Q: What does harmonic transition-state theory on rev-vdW-DF2 give for the reaction Cu(acac)2* + H* → Cu(acac)* + Hacac* on Al-terminated θ-CuAl2(001) (Hacac: acetylacetone (enol), acac: acetylacetonate) (remark: this method missed its lab check on barriers; the surface itself rearranges)?
A: The log10 of the forward rate constant in s⁻¹ (200 °C, per site at unit coverages) is -10.0, the log10 of the forward rate constant in s⁻¹ (300 °C, per site at unit coverages) is -5.8 and the log10 of the forward rate constant in s⁻¹ (400 °C, per site at unit coverages) is -2.9.

Q: What does RPBE on r²SCAN geometries give for an extra Ti atom in amorphous Ta50Si20N30 (relaxed from the largest voids, mean over sites) (remark: the same calculation in r2SCAN missed its lab check; a learned potential made the glass; an estimate, as the glass settled further at some sites; other atoms move most in some hops; single hops understate the barrier to diffusion)?
A: The solution energy at the easiest hop's saddle (against bulk Ti) is 0.98 eV.

Q: What does HSE06 give for a Ge–Mg defect pair (GeC–MgC) in carbon (Fd-3m) (lowest-energy structure taken separately for each charge)?
A: The relaxation volume (charge +1, Fermi level at the valence band top) is 17.6 Å³, the relaxation volume (charge +1, Fermi level at the conduction band bottom) is 18.4 Å³, the slope of the formation energy with tensile biaxial strain in the (001) plane (charge +1, Fermi level at the valence band top, minimum over orientations) is -968 meV/%, the slope of the formation energy with tensile biaxial strain in the (001) plane (charge +1, Fermi level at the valence band top, maximum over orientations) is -878 meV/%, the slope of the formation energy with tensile strain under uniaxial stress along [110] (charge +1, Fermi level at the valence band top, minimum over orientations) is -636 meV/% and the slope of the formation energy with tensile strain under uniaxial stress along [110] (charge +1, Fermi level at the valence band top, maximum over orientations) is -271 meV/%.

Task: estimate the HSE06 result for P on Si's site next to interstitial H in ZrSiO4 (I41/amd) (charge -1, spin 1/2, about C1 symmetry, nucleus: H with 1 P at 1.38 Å, part of the defect, 5.06 Å from the atom with the most spin) (remark: this charge is never the stable one).
Answer: principal ¹H hyperfine value (smallest in size) -0.08 MHz, principal ¹H hyperfine value (middle in size) -0.22 MHz and principal ¹H hyperfine value (largest in size) 1.96 MHz

Task: estimate the harmonic transition-state theory on r²SCAN+rVV10//rev-vdW-DF2 result for the reaction SiH3N(CH3)2* → SiH2N(CH3)2* + H* on Si-terminated TaSi2(10-12) precovered with 7.9 CH3 per nm² (surface cell area 1.53 nm²) (remark: the same calculation in rev-vdW-DF2 missed its lab check on clean surfaces' barriers; the layer has a lower arrangement that the search missed; the surface itself rearranges; may be too fast, as any rise to the separated fragments isn't counted).
Answer: log10 of the reaction probability per collision from the gas (300 °C, if the layer doesn't block it) -10.3

Q: What does r²SCAN on HSE06 geometries give for a S substitutional on O (SO) in monoclinic zirconia (P21/c) (charge +1, spin 1/2, on the O site with 3 Zr at a mean 2.09 Å, about C1 symmetry, nucleus: O with 3 Zr at 2.07 to 2.17 Å, 3.03 Å from the atom with the most spin) (remark: this charge is never the stable one)?
A: The quadrupole coupling eQVzz/h of ¹⁷O is 1.42 MHz and the net spin on the atom (in its Voronoi cell) is 0.027 electrons.

Q: What does r²SCAN + Kubo-Greenwood on PBEsol geometries give for a random distribution of Zr on the Al sublattice of ruthenium aluminide (Pm-3m) (24% of Al sites, equivalent to 11.8 per 100 total lattice sites, no thermal vibrations, isotropic average)?
A: The residual resistivity is 47.5 μΩ cm and the residual resistivity per defect concentration is 4.0 μΩ cm per % of sites.

Q: What does PBEsol give for interstitial Zn in zinc-blende AlP (F-43m) (charge +2)?
A: The on-site force constant of Zn (in any direction) is 6.3 eV/Å².

Task: estimate the HSE06 on r²SCAN geometries result for an O atom (bonded to 2 Ga and 1 Zn; 2.79 Å from the defect) at interstitial H (charge -1; as a hydroxyl; nearest metals Ga at 2.5 Å, Ga at 2.5 Å, Ga at 2.6 Å, Ga at 3.0 Å and Ga at 3.1 Å) in amorphous Ga-Zn oxide (Ga:Zn = 2:1) (remark: such values missed their lab check; a learned potential made the glass; metals trap two of the electrons; includes a lasting rearrangement of the glass).
Answer: quadrupole coupling C_Q of ¹⁷O 5.58 MHz

Q: What does HSE06 give for a W substitutional on Si (WSi) in zinc-blende silicon carbide (3C polytype, charge 0, spin 1, about Td symmetry, nucleus: Si with 4 C at 1.87 to 1.89 Å, 3.12 Å from the atom with the most spin, mean of 12 alike) (remark: the isotropic part lacks core polarization)?
A: The principal ²⁹Si hyperfine value (smallest in size) is -27.8 MHz, the principal ²⁹Si hyperfine value (middle in size) is -27.9 MHz and the principal ²⁹Si hyperfine value (largest in size) is -32.5 MHz.

Q: What does r²SCAN ΔSCF on r²SCAN+rVV10 geometries give for a C atom (in C9H24N3Zr; bonded to 2 H, N and C; one of 3 alike) of the adsorbed product of the step N-H* + Zr(NEtMe)4 → N-Zr(NEtMe)3* + HNEtMe on β-Si3N4 (0001) with surface densities of 6.0 nm⁻² for NH2 and 6.0 nm⁻² for NH (surface coverage 0.67 nm⁻²) (remark: its lab check passed, but had no case like this; the product may have lower forms)?
A: The core-level C 1s binding energy (from the vacuum level of the adsorbate-free surface, calibrated to one measured line) is 289.42 eV.

Q: What does optB88-vdW//rev-vdW-DF2 give for CH3* on Si-terminated NbSi2(10-12) precovered with 15.6 Si*/nm² (surface cell area 1.53 nm²) (remark: the same calculation in rev-vdW-DF2 missed its lab check on clean surfaces; the surface itself rearranges; the layer rearranges into a lower form than its reference; an adsorbed state may be short-lived; the layer has a lower arrangement that the search missed; the layer is metastable)?
A: The adsorption energy (negative if bound) is -2.83 eV and the change in adsorption energy from the clean surface (positive if weaker) is -0.35 eV.

Task: estimate the r2SCAN result for Co at the symmetric Σ9 (221)[1-10] tilt GB in Rh (fcc) (substitutional at Rh site, 2.31 solute atoms/nm²).
Answer: shortest Co-Rh distance 2.40 Å, Bader charge of the Co solute 0.44 e, expansion normal to the boundary, relative to the clean one -0.07 Å and magnetic moment of the Co solute 2.16 μB

Task: estimate the r²SCAN+rVV10 result for a polar tetragonal (P4mm) PbZr0.5Ti0.5O3(001) slab between the (001) faces of two short-circuited rhodium electrodes (16 cation planes thick, ending in (Zr,Ti)O2 below and PbO above, ordered alloy, fcc Rh strained to fit the film, single domain, polarized toward the top interface, at the interface that the polarization points away from) (remark: not checked against measurements; the electrode is strained by up to 6.0%).
Answer: areal density of contacts from the film's O to the electrode's Rh 12.6 per nm², shortest length of contacts from the film's O to the electrode's Rh 2.06 Å, mean length of contacts from the film's O to the electrode's Rh 2.07 Å, areal density of contacts from the film's Zr to the electrode's Rh 15.7 per nm², shortest length of contacts from the film's Zr to the electrode's Rh 2.70 Å and mean length of contacts from the film's Zr to the electrode's Rh 3.23 Å

Q: What does rev-vdW-DF2 give for the decomposition of surface-bound CHC(O)O to surface-bound CC(O)O and hydrogen adatom on Ir(100) (remark: not checked against measurements)?
A: The reaction energy (each species adsorbed separately) is 0.23 eV.

Task: estimate the r²SCAN+rVV10 result for an N atom (in C4H12N2Sn; bonded to 2 C and Sn; one of 2 alike) of the adsorbed product of the step O-H* + O-Sn(NMe2)3* → (O)2Sn(NMe2)2* + HNMe2 (earlier: Sn(NMe2)4 binds at O-H and loses NMe2 as HNMe2) on hydroxylated β-Ga2O3(010), with 5.8 terminal OH and 5.8 bridging OH per nm² (coverage 0.73 per nm²) (remark: the product may have lower forms).
Answer: bond length N-C 1.45 Å, bond length N-Sn 2.04 Å and height above the adsorbate-free surface's top heavy atom 1.2 Å

Q: What does r²SCAN ΔSCF give for a Mg–Nb defect pair (MgHf–NbHf) in monoclinic hafnium oxide (P21/c) (charge -1, atom: O with 1 Nb at 1.87 Å, 1 Hf at 2.08 Å and 1 Mg at 2.27 Å, 1.9 Å from the defect) (remark: such values missed their lab check)?
A: The core-level O 1s binding-energy shift (relative to the same site in the perfect crystal) is -0.08 eV, the core-level O 1s binding-energy shift (relative to the mean over O's sites in the perfect crystal) is -0.32 eV, the initial-state part of the O 1s shift (relative to the same site in the perfect crystal) is 0.21 eV and the final-state (screening) part of the O 1s shift (relative to the same site in the perfect crystal) is -0.29 eV.

Task: estimate the r²SCAN+rVV10 result for the removal of one surface atom as Ga(g) on O/GaAs(110) with 26.6 O atoms nm⁻² adsorbed on the originally clean surface (1.35 nm² surface cell) (remark: not checked against measurements; a rebuilt layer, which a real surface needn't reach; an upper bound).
Answer: removal energy (at the easiest site found, with any ligands taken from the surface) 6.98 eV

Q: What does ωB97M-V//ωB97X-D3(BJ) give for the initial complex formed between Ti(CH3)Cl3 and CH3OH in the gas phase before protolytic cleavage to Ti(CH3O)Cl3 and CH4 (total electron spin 0) (remark: not checked against measurements)?
A: The enthalpy at 298 K relative to the separated reactants is -45.3 kJ/mol.

Task: estimate the r2SCAN result for a Bi substitutional on Li (BiLi) in ferroelectric lithium tantalate (R3c).
Answer: Bader charge of the Bi atom (defect charge +4) 2.60 e and Bader charge of the Bi atom (defect charge +2) 2.02 e

Task: estimate the rev-vdW-DF2 result for the saddle point for H migration into the Mo(111) surface (1.9 × 10¹⁴ H atoms/cm², between the preferred subsurface site in the top 2.15 Å and the preferred site 2.15–4.3 Å deep).
Answer: height of H above the clean surface's top atoms -3.33 Å, distance from H to the nearest Mo 1.76 Å and Bader charge of H -0.47 e

Q: What does r2SCAN give for wurtzite Al0.67Sc0.33N carrying Hf on the cation sublattice at 8.33% site occupancy and C on the anion sublattice at 8.33% site occupancy (fully relaxed, one Al28Sc16Hf4C4N44 SQS, uniform switching through the layered hexagonal (P6_3/mmc) structure) (remark: the same calculation in r2SCAN+rVV10 missed its lab check; real films switch at far lower fields)?
A: The intrinsic coercive field from the path's steepest slope (forward) is 10.7 MV/cm and the intrinsic coercive field from the path's steepest slope (backward) is 9.2 MV/cm.

Q: What does LAK on r²SCAN geometries give for a Zn atom (bonded to 4 O; 3.00 Å from the defect) at an O vacancy with one H 2.3 Å away (charge -1; as H on metal; the missing O was bonded to 3 In and 1 Ga; the metals nearest to the vacant site are Ga at 1.8 Å, In at 2.1 Å, In at 2.3 Å, In at 2.7 Å and Zn at 3.0 Å) in amorphous In-Ga-Zn oxide (In:Ga:Zn = 3:1:2) (remark: such values missed their lab check; a learned potential made the glass; the structure isn't a minimum in HSE06; it may ionize in a larger cell; metals trap two of the electrons, and in HSE06 such forms are almost never as stable as charge +1)?
A: The quadrupole coupling C_Q of ⁶⁷Zn is 28.0 MHz.

Task: estimate the HSE06 result for an In–S defect pair (InGe–SGe) in germanium (at the measured lattice, charge 0, spin 1/2, about C3v symmetry, nucleus: In with 3 Ge at 2.56 Å and 1 S at 2.65 Å, part of the defect, 4.03 Å from the atom with the most spin) (remark: the cell is far too small for this state; sensitive to the k-mesh; rough, as it's sensitive to the k-mesh; the isotropic part lacks core polarization).
Answer: isotropic ¹¹⁵In hyperfine coupling a 23.8 MHz and axial ¹¹⁵In hyperfine coupling b (A∥ = a + 2b) 1.86 MHz

Q: What does LAK on r²SCAN geometries give for a Zn atom (bonded to 4 O; 3.68 Å from the defect) at interstitial H (charge -1; as H on metal; nearest metals Zn at 1.7 Å, In at 1.9 Å, Zn at 2.6 Å, In at 3.2 Å and In at 3.3 Å) in amorphous mixed oxide of indium, gallium and zinc in the atomic proportions 5:1:3 (remark: such values missed their lab check; a learned potential made the glass; usually not the lowest form at this charge; includes a lasting rearrangement of the glass)?
A: The quadrupole coupling C_Q of ⁶⁷Zn is 22.2 MHz.

Task: estimate the ωB97M-V//ωB97X-D3(BJ) result for the homogeneous gas-phase protolytic reaction between GeCl4 and (CH3)3CNH2 producing GeCl3NHC(CH3)3 and HCl.
Answer: Eckart tunneling factor at the highest transition state (100 °C) 1, Eckart tunneling factor at the highest transition state (200 °C) 1, Eckart tunneling factor at the highest transition state (300 °C) 1 and Eckart tunneling factor at the highest transition state (400 °C) 1

Task: estimate the harmonic transition-state theory on RPBE//rev-vdW-DF2 result for SiHN(CH3)2* → N(CH3)2* + SiH* on the Ni/Si-terminated NiSi(010) surface (b < a < c).
Answer: log10 of the forward rate constant in s⁻¹ (200 °C) 11.4, log10 of the forward rate constant in s⁻¹ (300 °C) 11.7, log10 of the forward rate constant in s⁻¹ (400 °C) 12.0 and log10 of the backward rate constant in s⁻¹ (300 °C, per site at unit coverages) 12.5

Task: estimate the r²SCAN on PBEsol geometries result for a random distribution of Zr on the Ti sublattice of titanium disilicide (Fddd) (concentration 19% on the titanium sublattice, 6.2 per 100 sites overall).
Answer: density of states at the Fermi level 0.35 states/(eV atom)

Task: estimate the HSE06 result for a missing Ti atom (VTi) in anatase titanium dioxide (net magnetization 0 μB (q = -2), 1 μB (q = -3), metastable geometry for q = -2) (remark: one charge is never the lowest (negative U); a lower electronic state was found; one vibration describes it poorly; the host also self-traps holes; such barriers missed their lab check, and real ones can be far lower).
Answer: classical capture barrier from the configuration-coordinate curves (hole capture at charge -3) 0.61 eV

Task: estimate the r²SCAN+rVV10 result for a shorted capacitor of tetragonal (P4mm) PbZr0.5Ti0.5O3 (001) between Ag(001) electrodes (16 cation planes thick, ending in (Zr,Ti)O2 below and PbO above, ordered alloy, fcc Ag strained to fit the film, single domain, polarized away from the top interface, planes counted from the interface that the polarization points away from) (remark: not checked against measurements; an interface reacted).
Answer: out-of-plane polar cation-anion offset in cation plane 7 0.42 Å, out-of-plane polar cation-anion offset in cation plane 8 0.31 Å, out-of-plane polar cation-anion offset in cation plane 9 0.42 Å, out-of-plane polar cation-anion offset in cation plane 10 0.31 Å, out-of-plane polar cation-anion offset in cation plane 11 0.42 Å and out-of-plane polar cation-anion offset in cation plane 12 0.31 Å

Q: What does HSE06 ΔSCF on r²SCAN geometries give for a N–S defect pair (NP–SP) in gallium phosphide (charge +1, atom: N with 4 Ga at 2.02 to 2.08 Å, part of the defect) (remark: such values missed their lab check; one k-point can split like atoms by about 0.3 eV)?
A: The core-level N 1s binding-energy shift (relative to N on P's site at charge 0) is 0.35 eV.

Q: What does HSE06 on r²SCAN geometries give for an In atom (bonded to 5 O at 2.01 to 2.19 Å) in amorphous mixed oxide of indium, gallium and zinc in the atomic proportions 1:4:1 (melt-quench model no. 3, without defects) (remark: such values missed their lab check, which had only other elements; a learned potential made the glass)?
A: The quadrupole coupling C_Q of ¹¹⁵In is 298 MHz.